Computed values

At the r2SCAN level, GeIn7IrO8 (space group F-43m) shows a highest polar longitudinal optical phonon frequency of 667 cm^-1.
At the r2SCAN level, Li2SrSnS4 (space group I-42m) shows a highest polar longitudinal optical phonon frequency of 425 cm^-1.
According to r²SCAN and r²SCAN+rVV10, As3Cd2Ge2P (space group C2) has a highest polar longitudinal optical phonon frequency of 369 cm^-1.
At the r2SCAN level, Zr2RuPtSb2 (space group I-42d) shows a highest polar longitudinal optical phonon frequency of 252 cm^-1.
At the r2SCAN level, Cu2ZnSiTeSe3 (space group Cm) shows a highest polar longitudinal optical phonon frequency of 401 cm^-1.
At the r2SCAN level, MgO4PtZn (space group Imma) shows a highest polar longitudinal optical phonon frequency of 687 cm^-1.
At the r2SCAN level, ordered Zr0.5Ti0.5O2 (space group P2/c) shows a highest polar longitudinal optical phonon frequency of 829 cm^-1.
At the r²SCAN+U and HSE06 level, O9Sr3Ta2V (space group P-3m1) shows a highest polar longitudinal optical phonon frequency of 856 cm^-1.
According to r2SCAN, NaAg3O2 (space group Ibam) has a highest polar longitudinal optical phonon frequency of 544 cm^-1.
According to r2SCAN, F6InY (space group Fm-3m) (remark: has imaginary modes) has a highest polar longitudinal optical phonon frequency of 599 cm^-1.
According to r²SCAN and r²SCAN+rVV10, AgSbS3 (space group R-3) has a highest polar longitudinal optical phonon frequency of 336 cm^-1.
At the r2SCAN level, SrZn2WN4 (space group I-42m) shows a highest polar longitudinal optical phonon frequency of 838 cm^-1.
According to r²SCAN and r²SCAN+rVV10, Au2GeSe4Sr (space group I222) has a highest polar longitudinal optical phonon frequency of 279 cm^-1.
At the r2SCAN level, BaO8Se2Sr (space group R-3) shows a highest polar longitudinal optical phonon frequency of 909 cm^-1.
According to r²SCAN+U and PBEsol+U, Nd2S5U (space group Pnma) has a highest polar longitudinal optical phonon frequency of 337 cm^-1.
At the r2SCAN level, Ba4Bi2O9 (space group P-1) shows a highest polar longitudinal optical phonon frequency of 642 cm^-1.
At the r²SCAN+U and HSE06 level, langasite-type Ba3Fe3O14Si2Ta shows a highest polar longitudinal optical phonon frequency of 1014 cm^-1.
According to r2SCAN, La2MgO2Se2 (space group P-4m2) has a highest polar longitudinal optical phonon frequency of 544 cm^-1.
According to r2SCAN, monoclinic O6Sr2WZn has a highest polar longitudinal optical phonon frequency of 749 cm^-1.
According to r2SCAN, Ag2CaGeS4 (space group I222) has a highest polar longitudinal optical phonon frequency of 407 cm^-1.
According to r2SCAN, S2ScTl (space group P63/mmc) has a highest polar longitudinal optical phonon frequency of 367 cm^-1.
According to r²SCAN and r²SCAN+rVV10, RbSe2Tb (space group R-3m) has a highest polar longitudinal optical phonon frequency of 202 cm^-1.
According to r2SCAN, monticellite (CaMgO4Si) has a highest polar longitudinal optical phonon frequency of 1048 cm^-1.
At the r²SCAN and HSE06 level, Ba2LaCu2TaO8 (space group P4/mmm) shows a highest polar longitudinal optical phonon frequency of 701 cm^-1.
According to r2SCAN, NaAl(PO4)F (space group C2/c) has a highest polar longitudinal optical phonon frequency of 1173 cm^-1.
According to r2SCAN, Li2ZrF6 (space group P-31m) has a highest polar longitudinal optical phonon frequency of 634 cm^-1.
At the r²SCAN and r²SCAN+rVV10 level, ordered MgTe0.5Se0.5 (space group Cm) shows a highest polar longitudinal optical phonon frequency of 322 cm^-1.
According to r²SCAN and r²SCAN+rVV10, O3Te (space group C2/m) has a highest polar longitudinal optical phonon frequency of 726 cm^-1.
According to r²SCAN and r²SCAN+rVV10, AlAsSe3 (space group C2/m) has a highest polar longitudinal optical phonon frequency of 407 cm^-1.
According to r²SCAN+U and HSE06, O4ScW (space group Cmmm) has a highest polar longitudinal optical phonon frequency of 868 cm^-1.
At the PBEsol+U level, Mg2VO3 (space group P-3m1) shows a highest polar longitudinal optical phonon frequency of 678 cm^-1.
At the r2SCAN level, OSbYZn (space group P4/nmm) shows a highest polar longitudinal optical phonon frequency of 521 cm^-1.